When HfNi2Pd (P4/mmm) is calculated with r²SCAN (remark: metallic, and in good metals electrons carry most of the heat), the Pugh's ratio B/G is 2.21, the speed of sound (longitudinal) is 5.09 km/s, the transverse acoustic velocity is 2.71 km/s, the Debye sound velocity vD is 3.02 km/s, the Debye temperature θD is 376 K and the glass limit of κ_lat is 1.0 W/(m·K).
We ran r2SCAN+U on Ba2F12V3 (P-1) and found that its Pugh's ratio B/G is 2.17, its speed of sound (longitudinal) is 4.44 km/s, its transverse acoustic velocity is 2.37 km/s, its Debye sound velocity vD is 2.65 km/s, its Debye temperature θD is 329 K and its glass limit of κ_lat is 0.89 W/(m·K).
We ran r²SCAN on AuC2PTi4 (P-6m2) (remark: metallic, and in good metals electrons carry most of the heat) and found that its Pugh's ratio B/G is 2.20, its speed of sound (longitudinal) is 6.44 km/s, its transverse acoustic velocity is 3.43 km/s, its Debye sound velocity vD is 3.83 km/s, its Debye temperature θD is 482 K and its glass limit of κ_lat is 1.3 W/(m·K).
We ran r2SCAN+rVV10 on C16H12N2O4PbS (P-1) and found that its Pugh's ratio B/G is 2.40, its speed of sound (longitudinal) is 3.43 km/s, its transverse acoustic velocity is 1.78 km/s, its Debye sound velocity vD is 1.99 km/s, its Debye temperature θD is 275 K and its glass limit of κ_lat is 0.84 W/(m·K).